First-principles data

Q: What does HSE06 on r2SCAN geometries give for an O atom (bonded to 1 Ga and 2 Zn; to 2 Ga and 2 Zn without the defect; 3.28 Å from the defect) at interstitial H (charge +1; as a hydroxyl; nearest metals Zn at 2.5 Å, Zn at 2.5 Å, In at 2.8 Å, Zn at 3.4 Å and In at 3.5 Å) in amorphous InGaZnO4 with a low mass density of 5.53 g cm⁻³ (remark: such values missed their lab check; a learned potential made the glass)?
A: The ¹⁷O QCC (C_Q) is 3.35 MHz.

Task: estimate the rev-vdW-DF2//r2SCAN+rVV10 result for the reaction O-H* + SiH3Me → O-SiH2Me* + H2 (SiH3Me = methylsilane) on amorphous SiO2 with 4.1 OH/nm² (1.45 nm² cell) (remark: r2SCAN+rVV10 missed its lab check on barriers; one patch of a glass that a learned potential made; the slab has a lower form).
Answer: energy barrier with respect to the adsorbed state 1.50 eV and apparent barrier (transition state vs. separated reactants) 1.02 eV

Q: What does DFT-r2SCAN give for Ti on Ta's site in amorphous TaN (mean over sites) (remark: a learned potential made the glass)?
A: The QB(Ti) is 1.64 e, the VB(Ti) is 9.0 Å3, the m_Ti is 0.0 Bohr magnetons and the distance from Ti to its nearest neighbor is 2.02 Å.

Q: What does rev-vdW-DF2 give for the band of the bend of SiH bonded to three Si (4 modes per cell) at the reacting site after the step SiH2Cl2(g) → SiH2Cl* + Cl* (at two bonded surface atoms (bare Ge and bare Ge)) on otherwise H-passivated (110) surface of Si (1.3 nm² cell) (remark: the product may have lower forms)?
A: The intensity-weighted harmonic frequency ΣI_iω_i/ΣI_i is 601 cm-1.

Task: estimate the HSE06 on r2SCAN geometries result for an O atom (bonded to 2 In and 2 Zn; 2.71 Å from the defect) at an O vacancy holding one H (charge +1; as H on metal; the missing O was bonded to 2 In, 1 Ga and 1 Zn; nearest metals Zn at 1.8 Å, In at 2.0 Å, In at 2.1 Å, Ga at 2.8 Å and Ga at 3.5 Å) in amorphous InGaZnO_x (In/Ga/Zn molar ratio 3/1/2) (remark: such values missed their lab check; a learned potential made the glass).
Answer: ¹⁷O QCC (C_Q) 2.00 MHz

Q: What does r2SCAN ΔSCF on r2SCAN+rVV10 geometries give for a surface Mo atom (bonded to H, 2 O and 10 Mo; 1.1 Å below the adsorbate-free surface's top heavy atom) beside reacted SiH3(NMe2) (split into C2H8NSi (on Mo and O) and H (on Mo)) on Mo(110) surface with a 1/2 ML (2×1) oxygen overlayer in threefold sites (coverage 0.89 per nm²) (remark: its lab check passed, but had no case like this; other products may be lower)?
A: The Fermi-referenced Mo 3d5/2 XPS binding energy calibrated to a single measured peak is 228.32 eV, the Mo 3d5/2 binding energy shift relative to the substrate peak is 0.42 eV, the initial-state Mo 3d5/2 chemical shift referenced to the substrate signal is 0.52 eV and the final-state component of the Mo 3d5/2 CLS (referenced to the substrate line) is -0.10 eV.

Task: estimate the r2SCAN+rVV10//rev-vdW-DF2 result for the reaction AlF3* → AlF2* + F* on Ru(0001) (remark: this method puts whole depositions too far uphill).
Answer: reaction energy at infinite separation of the adsorbed species 0.94 eV

Task: estimate the r2SCAN+rVV10 result for the reaction Ru(dmbd)(CO)3 → Ru(CO)3* + dmbd* (Ru(dmbd)(CO)3 = tricarbonyl(2,3-dimethylbutadiene)ruthenium) at a full inhibitor layer of trimethoxy(propyl)silane (bound by Si(nPr)(OMe)3 → SiC5H13O2* + CH3O*; 1.7 per nm²), less one molecule per cell, on bare TiN(100) slab (1.78 nm² cell) (remark: not checked against measurements; an unconfirmed saddle).
Answer: apparent barrier (transition state vs. separated reactants) -0.51 eV, energy barrier with respect to the adsorbed state 1.20 eV and transition-state energy difference between the inhibited and uninhibited surfaces (inhibited − uninhibited, each at its best site) 0.54 eV

Task: estimate the DFT-r2SCAN result for Nb replacing Ta at a stacking fault with (0001) fault plane in hexagonal TaSi2 (space group P6222, #180) (with a shift of 1/6[2-1-10]) (remark: not checked against measurements).
Answer: segregation energy at the site closest to the fault plane (negative = bound) -0.008 eV and change in fault energy per 1% of sites, estimated for a dilute random solid solution 0.3 mJ/m²

Task: estimate the HSE06-D3//r2SCAN+rVV10 result for AlCl3 adsorbed on hydroxylated monoclinic HfO2(-111), with 2.3 terminal OH, 2.3 bridging OH and 2.3 H2O per nm² (coverage 0.76 per nm², intact) (remark: not checked against measurements; counts from the monomer, though the vapour can be largely dimers; a bond of the surface opens).
Answer: adsorption energy (negative if bound) -3.21 eV

Q: What does r2SCAN+rVV10 give for a free-standing ZrO2 slab (parent phase: monoclinic P21/c, orientation: (001), cation layers: 6) (with 2 HF taken up on each face per 27 Å² cell) (remark: not checked against measurements)?
A: The interlayer relaxation between cation layers 1 and 2 relative to the bulk (numbered from the surface, averaged over both faces) is 0.5 %, the interlayer relaxation between cation layers 2 and 3 relative to the bulk (numbered from the surface, averaged over both faces) is -0.7 % and the interlayer relaxation between cation layers 3 and 4 relative to the bulk (numbered from the surface, averaged over both faces) is -0.4 %.

Q: What does scalar-relativistic CCSD(T) give for a neutral Y atom interacting with a neutral Hg atom in vacuum (lowest electronic state found, classical scattering by the repulsive part of the potential, by centre-of-mass energy) (remark: not checked against measurements; less sure, as one determinant describes the pair poorly)?
A: The diffusion cross section at 100 eV is 5.46 Å².

Task: estimate the r2SCAN molecular dynamics result for the recoil ejection of N from the surface of rearranged form of bare β-Si3N4(0001) (kick along the outward normal to the N atom, which has 3 N-Si bonds to the surface and lies 0.46 Å below the highest atom, 1.50 nm² cell at 0 K, one trajectory after a recoil of 11.79 eV).
Answer: instantaneous restoring force experienced by N at time 67.49 fs 0.27 eV/Å

Task: estimate the ωB97X-D3(BJ) result for the product complex of the gas-phase reaction Si(OCH3)3(CH2CH2CH3) + SiF(OH)(OSiH3)2 → Si(OCH3)2(CH2CH2CH3)(OSiF(OSiH3)2) + CH3OH (singlet; second reactant: a molecular model of a silanol beside a fluoride; surface modeled: silica).
Answer: Si-O bond length (bond that breaks during the reaction) 3.64 Å, Si-O Mayer bond order (bond broken by the reaction) 0.00, H-O bond length (bond that breaks during the reaction) 2.72 Å, H-O Mayer bond order (bond broken by the reaction) 0.00, Si–O separation for the bond created by the reaction 1.62 Å and bond order (Mayer) of the Si–O bond formed on going from reactants to products 1.15

Task: estimate the harmonic transition-state theory on optB88-vdW//rev-vdW-DF2 result for Mo(HI)NI_ads → MoNI_ads + HI_ads on Mo2N(001) (β phase, Mo/N surface termination) (remark: the same calculation in rev-vdW-DF2 missed its lab check on barriers; no saddle, and the path may rise further; a reactant or product has no intact minimum).
Answer: log10 of the reverse rate constant in s⁻¹ at 300 °C, per site at unit coverages 9.2

Q: What does LC-ωPBE-D3(BJ)/SMD//B3LYP-D4 give for the aqueous oxidation of the Si-C bond of Si(OH)3-CH3 (a cluster model of a low-k organosilicate) by HO2⁻ (3 further explicit waters, etchant at 1 mol/L, multistep oxidation) (remark: this method missed its lab check)?
A: The ΔG‡(25 °C, largest rise from reactants or any earlier minimum) is 156.5 kJ/mol and the log₁₀(k_TST/s⁻¹) per bond (25 °C, [etchant] = 1 M) is -14.6.

Task: estimate the r2SCAN+rVV10 result for the reaction Si-CH3 + HF → Si-F + CH4 of one molecule with one Si-CH3 bond in organosilicate glass (SiCOH) with one methyl group to three Si (modelled as Si30C10O55H30) (at one 1.84 Å bond picked as typical, with the attacked Si bonded to 3 O and 1 C, and the leaving C to 3 H and 1 Si at angles of 111°, 111° and 111° to the bond, before the molecule comes) (remark: the glass is a bond-switching model).
Answer: partial charge of the attacked silicon from Bader analysis 3.16 e and net atomic charge of the leaving C from Bader analysis -0.71 e

Task: estimate the B3LYP-D4/C-PCM with no outer waters result for aqueous [In(S2O3)(H2O)5]⁺ (octahedral, singlet, ligand bound by 1 S; ligand, in any protonation state: thiosulfate).
Answer: interatomic distance from In to the ligand's S donor atom 2.487 Å, shortest bond distance between indium and an aqua ligand 2.231 Å and d_max(In–OH2) 2.254 Å

Task: estimate the HSE06 on r2SCAN geometries result for a Zn atom (bonded to 3 O and 1 H; to 5 O without the defect; 1.76 Å from the defect) at an O vacancy holding one H (charge +1; as H on metal; the missing O was bonded to 1 In and 3 Zn; nearest metals Zn at 1.9 Å, Zn at 2.0 Å, Zn at 2.1 Å, Zn at 2.7 Å and In at 3.0 Å) in amorphous In-Zn-O with In:Zn = 1:1 (remark: such values missed their lab check; a learned potential made the glass; includes a lasting rearrangement of the glass).
Answer: zinc-67 quadrupolar coupling C_Q 16.7 MHz

Q: What does LC-ωPBE-D3(BJ)/SMD//B3LYP-D4 give for aqueous-phase Ga–O bond scission in the Ga2O3 cluster model Ga(OH)2(H2O)-OGa(OH)2(H2O) by HO2⁻ without O–O cleavage in the anion (3 further explicit waters, etchant at 1 mol/L, a path on which the metal first binds the new group) (remark: this method missed its lab check; the change with temperature is unreliable; the metal has fewer neighbors than in many solids, so may react far more easily than its film; the metal may hold too few waters; ωB97M-V's barriers on metals are below measured ones; forms with a further bridge, which can be much lower, were left out)?
A: The log₁₀(k_TST/s⁻¹) per bond (80 °C, [etchant] = 1 M) is 5.9.

Q: What does DFT-HSE06 give for interstitial hydrogen close to the interface between Al2O3 and GaN(0001) (2.0 Å into the amorphous Al2O3 from interface 2, the N face, (000-1), of GaN against Al2O3, bonded to 1 O at charge +1, bonded to 2 Al at charge -1) (remark: one site in one model; its depth differs with its charge; this method missed its lab check; includes rebonding)?
A: The configuration-coordinate difference ΔQ between the +1 and -1 charge states is 12.3 amu^½ Å.